Computed values

| formula | system | method | remark | Zn 1s BE shift (initial state only) vs. mean Zn BE of the defect-free film [eV] | Zn 1s binding energy shift in the initial-state approximation, relative to the same atom without the defect [eV] |
|---|---|---|---|---|---|
| reduced-density amorphous InGaZnO4 (ρ = 4.75 g cm⁻³) | Zn atom (bonded to 4 O; 3.08 Å from the defect) at an O vacancy holding one H (charge -1; as H on metal; the missing O was bonded to 1 In, 1 Ga and 2 Zn; nearest metals Zn at 1.7 Å, Ga at 2.0 Å, Zn at 2.3 Å, In at 2.5 Å and Zn at 3.2 Å) | r2SCAN | not checked against measurements; a learned potential made the glass; it may ionize in a larger cell; metals trap two of the electrons, and in HSE06 such forms are almost never as stable as charge +1; without the cell's charged background, about 0.2 eV higher per unit of positive charge; with the core hole its sign may differ | 0.38 | -0.22 |